Computed values

According to r²SCAN, BaSi$_7$N$_{10}$ [P1, no. 1] has a ΔH$_f$ of -1.24 eV atom⁻¹.